First-principles data

r2SCAN+U predicts that MnWO3 (R-3) has a 15 component of the elastic stiffness tensor in Voigt notation of -5.4 GPa.